First-principles data

When wurtzite-structure AlN containing 16.7 at.% magnesium and 16.7 at.% hafnium relative to total cations ((0001) film, equibiaxial strain +1%, one SQS realization (Al32Mg8Hf8N48), single polarization domain) is calculated with DFT-r2SCAN (remark: the same calculation in r2SCAN+rVV10 missed its lab check), the d33,f (clamped film, out-of-plane) is 12.63 pm/V.
When HexSH adsorbed on hydroxylated anatase TiO2(001), with 4.7 terminal OH per nm² (associative (non-dissociative) adsorption at 0.78 nm⁻²) is calculated with r2SCAN+rVV10 (remark: not checked against measurements; the real surface's reconstruction is left out), the E_ads (negative for stable adsorption) is -0.93 eV.